DFT results

According to r2SCAN, ThAgPO (P4/nmm) has a principal EFG component V_zz at the P site of 3.73 ×10²¹ V/m², a P-site field-gradient asymmetry parameter of 0.00, a principal EFG component V_zz at the O site of 0.45 ×10²¹ V/m², an O-site field-gradient asymmetry parameter of 0.00, an O NQCC (absolute value) of 0.279 MHz and a highest-frequency O NQR line of 0.084 MHz.

According to r2SCAN, K3LiZr3S8 (R-3m) has an E(VB) − E(VB−1) of 0.28 eV.

At the r²SCAN shifted to the HSE06 gap level, Sr2Pb2YCu3O8 (Pmna) shows a refractive index along the a axis at 589 nm of 2.69, an index of refraction along b at a wavelength of 589 nm of 2.43 and a n_c(589 nm) of 2.68.

According to r²SCAN+U, FrCoO2 (Cmcm) has a c-axis electron effective mass of 0.71 mₑ and an electron effective mass along [100] of 6.5 mₑ.

According to r²SCAN+rVV10, Ba2Au3ZnBi4 (P-4m2) has an unscreened free-carrier plasma energy ħω_p of 3.59 eV, a minimum unscreened ħω_p over polarizations of 1.34 eV, a lowest plasmon energy ħω_pl of 10.72 eV, a solar absorptivity of the opaque material of 44 %, a VLT (10 nm film) of 26 % and a width of the hyperbolic frequency range of 0.13 eV.

At the r²SCAN+U level, ZnCrSnF6 (Cc) shows a m_h at 29° to the (100) plane normal of 22 mₑ and a m*_h (2° off [10−1]) of 39 mₑ.

At the r²SCAN+U+rVV10 level, Tl3Cu2MnBr9 (P-3m1) shows a total magnetic moment per atom of 0.00 μB/atom.

According to r2SCAN, Pd2AgZn5 (I4/mmm) has an imaginary part of the dielectric constant due to interband transitions at 0.5 eV of 49, an imaginary part of the dielectric constant due to interband transitions at 0.75 eV of 24, an imaginary part of the dielectric constant due to interband transitions at 1 eV of 19, an imaginary part of the dielectric constant due to interband transitions at 1.25 eV of 13, an imaginary part of the dielectric constant due to interband transitions at 1.5 eV of 9.5 and an imaginary part of the dielectric constant due to interband transitions at 2 eV of 5.4.

According to HSE06, Bi2CdCoO6 (P1) has a computed band gap of 1.82 eV.

According to r2SCAN, Ti5VGa3 (P6_3/mcm) has a resistivity × MFP, worst axis of 55.7 ×10⁻¹⁶ Ω m² and a spin polarization of the current of -26 %.

According to HSE06, C4H6ClN3O4 (P21/c) has a computed minimum vertical gap between the valence and conduction bands of 4.25 eV and a computed electronic band gap E_g with SOC included of 4.11 eV.

According to HSE06, PtTe2F (C2/m) has a computed band gap of 0.63 eV.